Compound & System & Theory & Remark & C_Q(²H) [MHz] & Asymmetry parameter η of the electric field gradient tensor \\
\hline
a-InGaZnO4 at a low density of 4.75 g/cm³ & H atom (neighbours In at 1.71 Å (which has 3 O); nearest O at 2.88 and 3.12 Å) at an O vacancy holding two H (charge +2; as one H on metal and a hydroxyl; the missing O was bonded to 2 In and 1 Zn; nearest metals In at 2.0 Å, Zn at 2.5 Å, Zn at 2.8 Å, Zn at 3.7 Å and Ga at 4.0 Å) & HSE06 on r²SCAN geometries & such values missed their lab check, which had only other elements; a learned potential made the glass; includes a lasting rearrangement of the glass & 0.062 & 0.02 \\